Calculated properties

Within PBEsol, the band of the bend of OH bonded to Si (the higher in wavenumber of 2 such; one mode per cell) at the reacting site after the step O-H* + SiMe3(OEt) → O-SiMe2(OEt)* + CH4 on hydroxylated (101) face of α-cristobalite SiO$_2$ with 4.9 OH nm⁻² present as single silanols (computational cell 1.6 nm² in area) (remark: not checked against measurements; the product may have lower forms) is found to have an IR intensity per cell from the dynamic dipole normal to the surface of 4.5 km/mol.